{"formula": "InScO₃", "sg": "R3c, #161", "case": "under 12 GPa pressure", "xc": "DFT (r2SCAN)", "calculated E_gap [eV]": 3.9}
{"formula": "LiMgP", "sg": "P6̄2m, #189", "xc": "PET-OMat-S (machine-learned potential)", "polycrystalline shear modulus in the Voigt-Reuss-Hill approximation [GPa]": 43.15, "modulus of elasticity (Hill average) [GPa]": 104.2, "elastic stiffness coefficient c11 [GPa]": 120.9, "elastic stiffness coefficient c12 [GPa]": 28.58, "elastic stiffness coefficient c13 [GPa]": 22.14, "elastic stiffness coefficient c33 [GPa]": 147.0}
{"formula": "TlCu₂Te₂", "sg": "I4/mmm, #139", "xc": "DFT (r2SCAN)", "density of states within about 0.2 eV of the Fermi energy [states/eV per atom]": 0.335}
{"formula": "Ti₂SiGe", "sg": "C2/m, #12", "case": "biaxially strained by -3.6% in the (010) plane, cell otherwise fixed", "xc": "DFT (PBEsol)", "average nearest-neighbour interatomic distance [Å]": 2.547, "smallest first-neighbour distance of germanium [Å]": 2.612, "longest center-to-vertex distance in the Ge coordination polyhedron [Å]": 2.945}
{"formula": "MoSeTe", "sg": "P6₃mc, #186", "xc": "PBE+D3(BJ)", "calculated direct gap E_g,dir [eV]": 1.300}
{"formula": "alpha-PtO2", "sg": "P-3m1", "case": "+3.6% biaxial strain in the (0001) plane", "lab value": "unstrained PtO2 (α, P-3m1): highest zone-centre phonon 560 cm⁻¹ (Eg, highest of Raman-active modes only, Raman scattering)", "xc": "PET-MAD-S 1.6+D3(BJ) (machine-learned potential)", "remark": "without LO-TO splitting", "maximum zone-center phonon frequency (no LO-TO splitting) [cm-1]": 539}
{"formula": "HfTiSr₂O₆", "sg": "I4/m, #87", "xc": "DFT (PBEsol)", "remark": "doubtful", "harmonic mean of the directional hole effective masses [m_0]": 1.827}
{"formula": "Ni₄ScNaSi₂", "sg": "P6̄m2, #187", "xc": "PET-OMat-S (machine-learned potential)", "bulk elastic modulus [GPa]": 66}
{"formula": "Al₂Ti₅C₃ MAX phase", "case": "-1% [0001] uniaxial strain", "xc": "PET-MAD-S 1.6 (machine-learned potential)", "strain energy [meV/atom]": 1.136, "uniaxial stress σ (positive in tension) [GPa]": -2.734}
{"formula": "Al₂PAs", "sg": "R3m, #160", "xc": "r2SCAN+D3(BJ)", "electron band mass [m_0]": 0.32}
{"formula": "MoWS₄", "sg": "P6̄m2, #187", "case": "+1.8% shear, axes [11̄00] and [0001]", "xc": "PBE+D3(BJ)", "remark": "doubtful", "electron band mass [m_0]": 0.56}
{"formula": "Ni₂Sr₂O₅", "sg": "P4/mmm, #123", "xc": "rVV10", "density of states within about 0.2 eV of the Fermi energy [states/eV per atom]": 0.899, "spin polarization ratio near the Fermi energy [%]": -84.61, "maximum local spin moment [μ_B]": 1.144}
{"formula": "CuAl₂", "sg": "Fm3̄m, #225", "case": "under 20 GPa pressure", "xc": "DFT (r2SCAN)", "density of states within about 0.2 eV of the Fermi energy [states/eV per atom]": 0.248, "avg. Fermi velocity v_F [10⁵ m/s]": 12.11}
{"formula": "PtHfS₄", "sg": "P2/m, #10", "xc": "PBE+D3(BJ)", "mean Hf-site bond distance (CN = 6) [Å]": 2.533}
{"formula": "MoWN₂", "sg": "P3̄m1, #164", "xc": "SCAN", "remark": "doubtful: it includes the strain energy of another functional's geometry", "E_form [eV per atom]": -0.4}
{"formula": "NbPbSr₂O₆", "sg": "Fm3̄m, #225", "xc": "rSCAN", "remark": "doubtful: it includes the strain energy of another functional's geometry", "E_form [eV per atom]": -2.6}